DFT results

monolayer MoO3 stacked on monolayer HfSeS
functional: r2SCAN+rVV10 with HSE06 band edges
remark: unreliable, as it has next to no gap
CBM of MoO3 relative to HfSeS: -0.858 eV

CaS (100) with a Nb (110) overlayer
functional: r2SCAN+rVV10 with HSE06 band edges
remark: this method failed a lab check: a barrier's change between two metals on one substrate
n-SBH: 0.225 eV
p-SBH: 3.17 eV

YAlO3 (001) grown on GdTaO4 (001)
functional: r2SCAN+rVV10
work of separation W_sep: 2.31 J/m^2
shortest nearest-neighbour distance across the interface: 1.83 Å
dipole potential step across the interface: -1.09 eV

GaF3 (11-20) grown on BaGeO3 (001)
functional: r2SCAN+rVV10
work of separation W_sep: 0.953 J/m^2
shortest nearest-neighbour distance across the interface: 1.89 Å
dipole potential step across the interface: 3.86 eV

tetragonal Mg2Pd8P (113) surface (P4/mmm, tetragonal)
functional: DFT (r2SCAN)
surface energy γ: 1.37 J/m^2

BiGaO3 (100) grown on ferroelectric orthorhombic HfO2 (100)
functional: r2SCAN+rVV10
work of separation W_sep: 2.13 J/m^2
shortest nearest-neighbour distance across the interface: 1.96 Å
dipole potential step across the interface: -1.77 eV

AlP (110) grown on BeTe (110)
functional: r2SCAN+rVV10
work of separation W_sep: 1.67 J/m^2
shortest nearest-neighbour distance across the interface: 2.15 Å
dipole potential step across the interface: 0.0933 eV

Ag (110) grown on YNbO4 (010)
functional: r2SCAN+rVV10
remark: this method failed a lab check: work of separation
work of separation W_sep: 0.555 J/m^2